{"formula": "β-Si3N4", "case": "Ti dopant on a Si site (TiSi), net magnetization 0 μB (q = 0), 1 μB (q = -1)", "xc": "DD-r2SCAN + one-dimensional multiphonon theory with HSE06 coupling", "remark": "such values missed their lab check badly, and real capture can be far faster", "direct nonradiative multiphonon electron capture cross section at T = 300 K, initial charge state 0 [cm²]": 4.3e-22}
{"formula": "monoclinic HfO2", "sg": "P21/c", "case": "Lu on Hf's site, net spin 1 μB at charge 0 and 0 μB at charge -1", "xc": "DD-r2SCAN + one-dimensional multiphonon theory with HSE06 coupling", "remark": "the same atoms are lower as another defect; the host also self-traps holes; from an extrapolated curve; near or past the s-wave limit, so it only shows fast capture; such values missed their lab check badly, and real capture can be far faster", "direct non-radiative multiphonon capture cross-section for holes at 300 K, defect initially in charge state -1 [cm²]": 3e-12}
{"formula": "InGaZnO4", "sg": "P2/m, No. 10", "case": "Ga–vacancy complex (GaZn–VO), with an ordered cation distribution, O site with local environment 2 Ga + 2 Zn, mean neighbour distance 1.99 Å, net spin moment 1 μB when the charge is +2 and 0 μB when it is +1, in a metastable geometry when it is +2", "xc": "HISS + one-dimensional multiphonon theory with HSE06 coupling", "remark": "one charge is never the lowest (negative U); the pair isn't bound at some charges; depends on where the coupling is taken; such values missed their lab check badly, and real capture can be far faster", "direct non-radiative multiphonon capture cross-section for holes at 300 K, defect initially in charge state +1 [cm²]": 7.4e-21}
{"formula": "4H-SiC", "sg": "P63mc, No. 186", "case": "Ir interstitial (Ir_i), net magnetization 0 μB (q = +3), 1 μB (q = +2)", "xc": "HISS + one-dimensional multiphonon theory with HSE06 coupling", "remark": "one charge is never the lowest (negative U); from an extrapolated curve; other routes probably dominate; depends on where the coupling is taken; such values missed their lab check badly, and real capture can be far faster", "direct nonradiative multiphonon electron capture cross section at T = 300 K, initial charge state +3 [cm²]": 1e-22}
{"formula": "GaN", "case": "Li dopant on a Ga site (LiGa), net magnetization 2 μB (q = 0), 1 μB (q = -1)", "xc": "HSE06 + one-dimensional multiphonon theory", "remark": "the carrier changes its orbital on the way; from an extrapolated curve; near or past the s-wave limit, so it only shows fast capture; such values missed their lab check badly, and real capture can be far faster", "direct non-radiative multiphonon capture cross-section for holes at 300 K, defect initially in charge state -1 [cm²]": 6.5e-13, "direct non-radiative multiphonon capture cross-section for holes at 150 K, defect initially in charge state -1 [cm²]": 1.3e-12, "direct non-radiative multiphonon capture cross-section for holes at 450 K, defect initially in charge state -1 [cm²]": 4.3e-13, "nonradiative hole capture coefficient at 300 K, direct multiphonon emission, for a centre initially in charge state -1 [cm³/s]": 6.6e-06, "Ea of the hole-capture cross-section σp(T) around 300 K (initial charge state q = -1) [eV]": -0.03}